Simulation summary

r2SCAN-D4//rev-vdW-DF2 run on gaseous MgC12H20N2 in the saturated vapor over solid Mg2(C8H11N2)2(tBu)2 (C8H11N2 has SMILES CC(C)N=Cc1ccc[n-]1), molecular crystal, SG P-1, 1 f.u./primitive cell (remark: the same calculation in rev-vdW-DF2 missed its lab check on differences between like compounds; melting and decomposition are ignored; this method overstates metal-organics' vapor pressures, on average over tenfold) finished: molar fraction at a saturation vapour pressure of 1 Torr = 0.29
rev-vdW-DF2 run on gaseous TiC10H27N3Si in the saturated vapor over solid Ti2(C6H15NSi)2(NMe2)4 (C6H15NSi has SMILES CC[Si]([N-2])(CC)CC), molecular crystal, SG P21/c, 2 f.u./primitive cell (remark: this method missed its lab check on differences between like compounds; melting and decomposition are ignored; this method overstates metal-organics' vapor pressures, on average over tenfold; this functional's sublimation energies depend on the pseudopotentials) finished: molar fraction at a saturation vapour pressure of 1 Torr = 2.2e-12
r2SCAN-D4//rev-vdW-DF2 run on gaseous MnC8H28N2Si4 in the saturated vapor over solid Mn2(C4H14NSi2)4 (C4H14NSi2 has SMILES C[SiH](C)[N-][SiH](C)C), molecular crystal, space group P-1, 1 formula unit per primitive cell (remark: the same calculation in rev-vdW-DF2 missed its lab check on differences between like compounds; melting and decomposition are ignored; this method overstates metal-organics' vapor pressures, on average over tenfold; the crystal's bond lengths may be wrong, to judge by measurements; a very soft mode may overstate the entropy and pressure) finished: molar fraction at a saturation vapour pressure of 1 Torr = 0.014
PBE0-D4//rev-vdW-DF2 run on gaseous AlC8H20NO in the saturated vapor over solid Al2(C6H14NO)2(Me)4 (C6H14NO has SMILES CC(C)N([O-])C(C)C), molecular crystal, space group P-1, 1 formula unit per primitive cell (remark: the same calculation in rev-vdW-DF2 missed its lab check on differences between like compounds; melting and decomposition are ignored; this method overstates metal-organics' vapor pressures, on average over tenfold; a very soft mode may overstate the entropy and pressure) finished: molar fraction at a saturation vapour pressure of 1 Torr = 5.2e-06